| formula | symmetry | system | theory | energy difference ΔE with respect to the P6/mmm arrangement having 50% dissimilar-atom pairs [meV/atom] |
|---|---|---|---|---|
| hexagonal ScV₂B₆ (scandium vanadium boride) | No. 191 | P6/mmm site ordering, fraction of unlike pairs = 42% | RPA@r²SCAN | -12.51 |